Calculated properties

[r²SCAN] Ir4La2MgSi3 in P-4m2, #115: mean imaginary dielectric constant ε₂ due to interband transitions at wavelengths of 800 to 2500 nm = 25
[r²SCAN] CrNiPtV in Pmmm, #47: mean imaginary dielectric constant ε₂ due to interband transitions at wavelengths of 800 to 2500 nm = 39
[r²SCAN] In2IrSc in Cmcm, #63: mean imaginary dielectric constant ε₂ due to interband transitions at wavelengths of 800 to 2500 nm = 23
[r²SCAN] Ag6Au2Sb in Immm: mean imaginary dielectric constant ε₂ due to interband transitions at wavelengths of 800 to 2500 nm = 51
[r²SCAN] Al7Au3Tm in R-3c, #167: mean imaginary dielectric constant ε₂ due to interband transitions at wavelengths of 800 to 2500 nm = 24
[r²SCAN] As4La2MgNi3 in P-4m2, #115: mean imaginary dielectric constant ε₂ due to interband transitions at wavelengths of 800 to 2500 nm = 22
[r²SCAN] Au3Ga in Imm2, #44: mean imaginary dielectric constant ε₂ due to interband transitions at wavelengths of 800 to 2500 nm = 41
[r²SCAN] AsNdPd in P63/mmc, #194: mean imaginary dielectric constant ε₂ due to interband transitions at wavelengths of 800 to 2500 nm = 10